{"formula": "Pd₈Al", "sg": "I4/mmm", "case": "(411) slab", "xc": "r2SCAN", "surface energy [J/m^2]": 1.67}
{"formula": "TaW₇", "sg": "P4/mmm", "case": "(102) slab", "xc": "r2SCAN", "surface energy [J/m^2]": 3.72}
{"formula": "V₈N", "sg": "P4₂/mnm", "case": "(101) slab", "xc": "r2SCAN", "surface energy [J/m^2]": 3.03}
{"formula": "RbInTe₂", "sg": "I4/mcm", "case": "(100) slab", "xc": "r2SCAN+rVV10", "surface energy [J/m^2]": 0.30}
{"formula": "Y₁₁Pd₄Cd₉", "sg": "Cmmm", "case": "(130) slab", "xc": "r2SCAN", "surface energy [J/m^2]": 1.22}
{"formula": "Ag9GaSe6", "sg": "P213", "case": "(110) surface", "xc": "r2SCAN+rVV10", "surface energy [J/m^2]": 0.51}
{"formula": "KZnBi", "sg": "P6̄m2", "case": "(112̄3) slab", "xc": "RPBE", "surface energy [J/m^2]": 0.22}
{"formula": "Ag₃Sn₃Ge₂P₆", "sg": "I4̄3m", "case": "(411) slab", "xc": "r2SCAN", "remark": "perhaps lowered by a distortion", "surface energy [J/m^2]": 0.74}
{"formula": "MoNiB₂", "sg": "Pnma", "case": "(001) slab, without spin polarization", "xc": "r2SCAN", "surface energy [J/m^2]": 2.23}
{"formula": "SrHg2", "sg": "P6/mmm", "case": "(10-11) surface", "xc": "r2SCAN+rVV10", "surface energy [J/m^2]": 0.69}
{"formula": "Mn₂Al₂Ge", "sg": "C2/m", "case": "(111̄) slab", "xc": "r2SCAN", "surface energy [J/m^2]": 1.25}
{"formula": "BaAu₂P₄", "sg": "Fddd", "case": "(117) slab", "xc": "r2SCAN", "surface energy [J/m^2]": 0.58}
{"formula": "V2B3", "sg": "Cmcm", "case": "(131) surface", "xc": "r2SCAN", "surface energy [J/m^2]": 2.82}
{"formula": "Nb2C", "sg": "Fd-3m", "case": "(111) surface", "xc": "r2SCAN", "surface energy [J/m^2]": 2.69}
{"formula": "TiCuAl", "sg": "Amm2", "case": "(010) slab", "xc": "r2SCAN", "surface energy [J/m^2]": 1.95}
{"formula": "Sc2AsSe", "sg": "P63/mmc", "case": "(10-10) surface", "xc": "PBEsol", "surface energy [J/m^2]": 0.93}
{"formula": "PrHf₄N₆", "sg": "Cmcm", "case": "(001) slab", "xc": "r2SCAN", "surface energy [J/m^2]": 1.90}
{"formula": "2H-AgGaO₂", "case": "(112̄0) slab", "xc": "r2SCAN+U+rVV10", "surface energy [J/m^2]": 1.35}
{"formula": "Cu2ZnSnSeS3", "sg": "P1", "case": "(110) surface", "xc": "r2SCAN", "remark": "may be polar", "surface energy [J/m^2]": 0.49}
{"formula": "ZnAl₁₀O₁₆", "sg": "R3m", "case": "(0001) slab", "xc": "r2SCAN", "surface energy [J/m^2]": 1.26}
{"formula": "columbite-type CdTa₂O₆", "case": "(010) slab", "xc": "r2SCAN+rVV10", "surface energy [J/m^2]": 1.26}
{"formula": "Sm₃Si₆N₁₁", "sg": "P4bm", "case": "(110) slab", "xc": "r2SCAN", "surface energy [J/m^2]": 2.41}
{"formula": "Lu15Bi16ReO48", "sg": "P1", "case": "(001) surface", "xc": "r2SCAN", "remark": "may be polar", "surface energy [J/m^2]": 0.96}
{"formula": "Fe7Ge", "sg": "I4/mmm", "case": "(114) surface", "xc": "r2SCAN", "surface energy [J/m^2]": 2.08}